Mn2IrRu2PtAl2 in P-4m2, no. 115 (lattice fixed to that of Mn2IrCo2PtAl2) was studied in DFT (r2SCAN), where its polycrystalline transverse sound velocity equals 3.371 km/s and its Θ_D (elastic) equals 476.3 K.